DFT results

r²SCAN gives NiPd2Cu (P4/mmm) a worst-axis resistivity scaling figure of merit ρ0 × λ of 8.37 ×10⁻¹⁶ Ω m² and a transport spin polarization Pt of 27 %.
HSE predicts that TiNb2Se6 (C2/m) has a calculated E_gap of 0.0 eV.
r²SCAN gives Ta4ZnSi (I422) a Drude plasma frequency of 3.96 eV, a square root of the mean-square Fermi velocity of 4.33 ×10⁵ m/s, a ρ0λ product of 13.9 ×10⁻¹⁶ Ω m², a min. plasma freq. of 3.29 eV, a ħω_p (max) of 5.03 eV and a ρλ product along the best axis of 9.34 ×10⁻¹⁶ Ω m².
r²SCAN predicts that Sc4S3 (Cmmm) has a CIELAB lightness of 80, a colour parameter a* of 0.00, a CIELAB b* (+ yellow, − blue) of 11 and a chroma in the CIE L*a*b* colour space of 11.
r²SCAN+rVV10 predicts that C7H12O6 (P21) has an electron effective mass at 12° from the c axis of 6.3 m_e, an electron m* (∥ b) of 8.5 m_e and a me* (12° from a*) of 12 m_e.
r²SCAN gives Co8Rh (I4/mmm) a logarithmic derivative of the magnetic moment with respect to volume of 0.48 and a bulk modulus of 205 GPa.
r²SCAN shifted to the HSE06 gap+SOC gives PtTe2F (C2/m) a long-wavelength index of refraction of 4.19, a high-frequency dielectric constant ε∞ of 17.5, a refractive index at 589 nm of 4.21, a long-wavelength Δn of 1.524, a birefringence Δn at 589 nm of 1.097 and a threshold energy for direct absorption of 1 per micrometer of 0.55 eV.
r²SCAN predicts that CaYGa3 (Cmcm) has an elastic stiffness C44 of 52.5 GPa, an elastic stiffness C55 of 50.1 GPa and an elastic stiffness C66 of 38.2 GPa.
r²SCAN predicts that La2MnRh3As4 (P-4m2) has an incompressibility of 121 GPa.
r²SCAN+rVV10 gives Ca2PdSb (P21/m) an atomic volume of 26 Å³ per atom.
r²SCAN predicts that BaIr2BAs (I4mm) has a DOS(EF) (with SOC) of 0.27 per eV per atom.
r²SCAN gives NdNiAl4 (Cmcm) a mean Bader atomic volume of neodymium of 20.1 Å3, a mean Bader atomic volume of nickel of 27.5 Å3 and a mean Bader atomic volume of aluminum of 14.7 Å3.